First-principles data

Task: estimate the r2SCAN+rVV10 result for monoclinic (P21/c) ZrO2 with Ti on 6.25% of the cation sites (clamped to the polar phase's (111) plane at +3% biaxial strain, in its own lowest orientation, one quasi-random Zr30Ti2O64 cell).
Answer: effective coordination number of Ti 5.9, average bond length of Ti 2.021 Å, effective coordination number of Zr 6.7, average bond length of Zr 2.143 Å, effective coordination number of O 3.4 and average bond length of O 2.132 Å

Task: estimate the r2SCAN+rVV10 result for polar orthorhombic (Pca21) Hf0.5Zr0.5O2 with Ti on 6.25% of the cation sites (clamped to the polar phase's (111) plane at 0% biaxial strain, in its own lowest orientation, one quasi-random Hf15Zr15Ti2O64 cell).
Answer: effective coordination number of Ti 5.9, average bond length of Ti 2.015 Å, effective coordination number of Hf 6.8, average bond length of Hf 2.130 Å, effective coordination number of Zr 6.7 and average bond length of Zr 2.142 Å

Q: What does r2SCAN+rVV10 give for P42/nmc tetragonal HfO₂ containing 6.25% titanium on the metal sites (film constrained in plane to the (001) net of the polar phase, biaxially strained by -1%, own lowest-energy orientation, alloy modeled by one Hf₃₀Ti₂O₆₄ SQS) (remark: the tetragonal cell is distorted, and is tetragonal only on average)?
A: The effective coordination number of Ti is 5.3, the average bond length of Ti is 1.945 Å, the effective coordination number of Hf is 6.6, the average bond length of Hf is 2.119 Å, the effective coordination number of O is 3.3 and the average bond length of O is 2.106 Å.